First-principles data

formula & space group & theory & result \\
\hline
Ca$_2$NiSbO$_6$ & P2$_1$/m, monoclinic & r2SCAN+U & density of states at the Fermi level with spin-orbit coupling 0.05 per eV per atom \\
Sr-Ca-Pt-Ga compound SrCaPt$_2$Ga$_2$ & P-3m1, trigonal & r²SCAN & density of states at the Fermi level with spin-orbit coupling 0.55 per eV per atom \\
cesium gold antimonide (Cs$_2$Au$_3$Sb$_4$) & Fmmm, orthorhombic & r2SCAN+rVV10 & density of states at the Fermi level with spin-orbit coupling 0.28 per eV per atom \\
Zr$_8$C$_3$Sb$_2$N$_3$ & P-3m1, trigonal & r²SCAN & density of states at the Fermi level with spin-orbit coupling 0.41 per eV per atom \\
magnesium tantalum niobium nitride (Mg$_2$TaNb$_3$N$_6$) & C2/m, monoclinic & r²SCAN & density of states at the Fermi level with spin-orbit coupling 0.09 per eV per atom; E$_{coh}$ with spin-orbit coupling 6.17 eV/atom \\
Ta-Ni-Pt-Zn compound TaNiPtZn & F-43m, cubic & r²SCAN & density of states at the Fermi level with spin-orbit coupling 0.74 per eV per atom; E$_{coh}$ with spin-orbit coupling 5.08 eV/atom \\
Pd-Au-Zn compound PdAu$_4$Zn & C2/m, monoclinic & r²SCAN & density of states at the Fermi level with spin-orbit coupling 0.26 per eV per atom \\
Dy-Cu-Pb compound DyCuPb & P6$_3$/mmc, hexagonal & r²SCAN & density of states at the Fermi level with spin-orbit coupling 0.32 per eV per atom \\
lanthanum gold gallium silicide (La$_2$Au$_4$GaSi$_3$) & P-4m2, tetragonal & r²SCAN & density of states at the Fermi level with spin-orbit coupling 0.36 per eV per atom \\
Sc4OsGa3 & P4/mmm & r²SCAN & density of states at the Fermi level with spin-orbit coupling 0.34 per eV per atom \\
HfTaB4 & P6/mmm & r²SCAN & density of states at the Fermi level with spin-orbit coupling 0.21 per eV per atom; E$_{coh}$ with spin-orbit coupling 7.27 eV/atom \\
Pa-Co-Au compound PaCoAu & Cmcm, orthorhombic & r²SCAN & density of states at the Fermi level with spin-orbit coupling 0.76 per eV per atom \\
scandium cobalt antimonide (ScCo$_4$Sb$_2$) & P4$_2$/mnm, tetragonal & r²SCAN & density of states at the Fermi level with spin-orbit coupling 0.51 per eV per atom \\
scandium magnesium hafnium nitride (ScMgHf$_2$N) & P4/mmm, tetragonal & r²SCAN & density of states at the Fermi level with spin-orbit coupling 0.46 per eV per atom; E$_{coh}$ with spin-orbit coupling 5.28 eV/atom \\
Au3SnBi2 & Cmcm & r2SCAN+rVV10 & density of states at the Fermi level with spin-orbit coupling 0.40 per eV per atom \\
Ti-Ir-Pt compound Ti$_2$IrPt & Cmmm, orthorhombic & r²SCAN & density of states at the Fermi level with spin-orbit coupling 0.73 per eV per atom; E$_{coh}$ with spin-orbit coupling 6.14 eV/atom \\
potassium cadmium antimonide (KCd$_4$Sb$_3$) & R-3m, rhombohedral & r2SCAN+rVV10 & density of states at the Fermi level with spin-orbit coupling 0.04 per eV per atom \\
Y-Au-Zn compound YAuZn & P-62m, hexagonal & r²SCAN & density of states at the Fermi level with spin-orbit coupling 0.57 per eV per atom \\
Y-Co-Al-Sn compound Y$_3$CoAl$_3$Sn$_2$ & P-62m, hexagonal & r²SCAN & density of states at the Fermi level with spin-orbit coupling 0.32 per eV per atom \\
Ta-Pt-Sn compound TaPt$_9$Sn$_2$ & P4/mmm, tetragonal & r²SCAN & density of states at the Fermi level with spin-orbit coupling 0.32 per eV per atom \\
Sr-Ru-Ir-Sn compound SrRuIrSn$_2$ & P4/nmm, tetragonal & r²SCAN & density of states at the Fermi level with spin-orbit coupling 0.58 per eV per atom \\
Ca2Pt7AlSi3 & I-4m2 & r²SCAN & density of states at the Fermi level with spin-orbit coupling 0.23 per eV per atom; E$_{coh}$ with spin-orbit coupling 5.39 eV/atom \\
barium gold indium germanide (Ba$_2$Au$_3$In$_4$Ge) & P-4m2, tetragonal & r²SCAN & density of states at the Fermi level with spin-orbit coupling 0.53 per eV per atom \\
Ni-Ir-Cu-Ga compound NiIrCuGa & F-43m, cubic & r²SCAN & density of states at the Fermi level with spin-orbit coupling 0.42 per eV per atom \\
actinium iron palladium hydride (AcFePdH$_6$) & P-6m2, hexagonal & r²SCAN & density of states at the Fermi level with spin-orbit coupling 0.37 per eV per atom \\
La-In-Sn compound LaIn$_2$Sn$_2$ & Cmcm, orthorhombic & r²SCAN & density of states at the Fermi level with spin-orbit coupling 0.60 per eV per atom \\
Rh-Ir-Pd compound Rh$_3$Ir$_2$Pd & P4/mmm, tetragonal & r²SCAN & density of states at the Fermi level with spin-orbit coupling 1.21 per eV per atom \\
Ba3PtIn3 & C2/m & r²SCAN & density of states at the Fermi level with spin-orbit coupling 0.74 per eV per atom \\
Ba$_2$GeSbSe$_5$ & Cmc2$_1$, orthorhombic & r2SCAN+rVV10 & density of states at the Fermi level with spin-orbit coupling 0.09 per eV per atom \\
strontium platinum silicide (SrPt$_3$Si) & C2/m, monoclinic & r²SCAN & density of states at the Fermi level with spin-orbit coupling 0.38 per eV per atom \\
FePt3Cu2 & Cmmm & r²SCAN & density of states at the Fermi level with spin-orbit coupling 0.38 per eV per atom; E$_{coh}$ with spin-orbit coupling 4.89 eV/atom \\
Ni3PtAl4 & R3 & r²SCAN & density of states at the Fermi level with spin-orbit coupling 0.23 per eV per atom; E$_{coh}$ with spin-orbit coupling 4.90 eV/atom \\